First-principles data

| compound | case | method | remark | vacuum potential energy step change from the unmodified surface, relative to the deep-slab potential [eV] |
|---|---|---|---|---|
| Si(111) with a full top-site H termination (one H per top Si atom) after adsorbing 1.7 H per nm² | 1.15 nm² cell | RPBE//r²SCAN+rVV10 | a rebuilt layer, which a real surface needn't reach; r2SCAN+rVV10 missed its lab check on level shifts | 0.13 |
| initially bare monoclinic HfO2(-111), after adsorbing 0.8 HF per nm² | 1.31 nm² cell | rev-vdW-DF2//r²SCAN+rVV10 | a rebuilt layer, which a real surface needn't reach | -0.15 |